Simulation summary

Compound & Space group & Functional & Density of states within about 0.4 eV of the Fermi level [states/eV per atom] \\
\hline
tetragonal Sc$_2$ZrAlC & #123 & WC & 0.419 \\